crystal & system & functional & remark & effective coordination number (ECN) in cation layer 1, counting from the face with higher E$_{vac}$ & effective coordination number (ECN) in cation layer 2, counting from the face with higher E$_{vac}$ & effective coordination number (ECN) in cation layer 3, counting from the face with higher E$_{vac}$ & effective coordination number (ECN) in cation layer 4, counting from the face with higher E$_{vac}$ & effective coordination number (ECN) in cation layer 5, counting from the face with higher E$_{vac}$ & effective coordination number (ECN) in cation layer 6, counting from the face with higher E$_{vac}$ \\
\hline
slab model of the orthorhombic Pca21 ZrO$_2$ (100) surface (free-standing, 6 cation layers) & c is the polar axis, 3 O exchanged for 2 N, 1× per 26 Å² on each surface & r²SCAN+rVV10 & not checked against measurements & 4.9 & 5.8 & 6.9 & 6.9 & 5.9 & 4.9 \\